r2SCAN+rVV10 gives an unsupported 5-cation-layer ZrO2 (101) slab cleaved from the tetragonal P42/nmc phase (4 O removed from each face of the 45 Å² slab cell with 2 F added for each one, indexed using cell edges of 3.6, 3.6 and 5.2 Å) (remark: not checked against measurements; it may have no barrier to the lower form; only metastable; the k-mesh can miss a band edge) an average bulk-based EA of the two surfaces of 3.61 eV.
one-shot HSE06 on r2SCAN+rVV10 orbitals and geometries gives a free-standing (001) slab of polar orthorhombic (Pca21) HfO2 with 6 cation layers (P_s along c, 1 × (Cl⁻ on the + face, H⁺ on the − face) adsorbed per cell of area 26 Å²) (remark: not checked against measurements; sensitive to the arrangement of H; the k-mesh can miss a band edge) an E_vac − E_CBM(bulk) at the positive polar face of 1.76 eV and an electron affinity (EA) based on the bulk conduction band edge, on the face with negative polarisation charge of 1.36 eV.
one-shot HSE06 on r2SCAN+rVV10 orbitals and geometries predicts that a free-standing (111) slab of polar orthorhombic (Pca21) Hf0.5Zr0.5O2 with 5 cation layers (polar c axis, layer-by-layer Hf/Zr ordering, 1 adsorbed H2O per face per 45 Å² surface unit cell) (remark: not checked against measurements; sensitive to the arrangement of H; the k-mesh can miss a band edge) has an E_vac − E_CBM(bulk) at the positive polar face of 1.38 eV and an electron affinity (EA) based on the bulk conduction band edge, on the face with negative polarisation charge of 3.12 eV.